{"compound": "TaFe", "space_group": "Pm-3m", "system": "(110) surface, 10.7 Å film", "method": "HSE06", "calculated band gap E_g [eV]": 0.00}
{"compound": "orthorhombic GaZn2AgO4", "space_group": "Fmm2", "method": "HSE06", "calculated band gap E_g [eV]": 1.61}
{"compound": "hexagonal Al3As2Sb", "space_group": "P6_3mc", "system": "(10-10) surface, 7.1 Å thick layer", "method": "HLE16", "calculated band gap E_g [eV]": 1.61}
{"compound": "hexagonal BiSnTi4N2", "space_group": "P-6m2", "system": "(11-20) surface, 8.0 Å thick layer", "method": "HSE06", "calculated band gap E_g [eV]": 0.00}